Simulation summary

Hf3ScZn2Al6 [No. 160] by MS0 (remark: doubtful: it includes the strain energy of another functional's geometry) -> energy relative to the composition-weighted average of Sc2ZnAl3 and Hf2ZnAl3 in their R-3m forms 13.89 meV/atom